Simulation summary

Task: estimate the r2SCAN result for BiBO3 (P21/c).
Answer: number of 6s electrons per bismuth atom in filled states 1.8, occupied Bi 6s band center relative to the valence band maximum -8.40 eV, number of 6p electrons per bismuth atom in filled states 1.3, occupied Bi 6p band center relative to the valence band maximum -4.33 eV, number of 2p electrons per boron atom in filled states 1.0 and occupied B 2p band center relative to the valence band maximum -4.93 eV

Q: What does r2SCAN give for ZrNbSnC (P-3m1)?
A: The number of 5p electrons per tin atom in filled states is 2.7, the EF-referenced center of mass of the occupied Sn 5p partial DOS is -3.25 eV, the number of 2p electrons per carbon atom in filled states is 3.2 and the EF-referenced center of mass of the occupied C 2p partial DOS is -4.00 eV.